Computed values

Crystal & Symmetry & Theory & Density of states within about 0.2 eV of the Fermi level [states/eV per atom] \\
\hline
HfVSnS6 & R3 & HSE06+D3(BJ) & 0.245 \\